Calculated properties

| Crystal | Case | Method | Remark | Result |
|---|---|---|---|---|
| gaseous BClI2 | name: chlorodiiodoborane | binary-encounter-Bethe (BEB) theory on Hartree-Fock orbitals with an ωB97M-V threshold | not checked against measurements | peak electron-impact TICS 14.6 Å²; electron energy at which the ionization cross section peaks 59 eV |
| SiClF₃ surface species on C54-TiSi₂(131) with Si and Ti in the outermost layer (axis lengths a < b < c) | - | detailed balance with unit sticking on rev-vdW-DF2 | this method missed its lab check on binding energies | common logarithm of the desorption rate coefficient k_des in s⁻¹ at 200 °C 10.3; common logarithm of the desorption rate coefficient k_des in s⁻¹ at 300 °C 11.2; common logarithm of the desorption rate coefficient k_des in s⁻¹ at 400 °C 11.8 |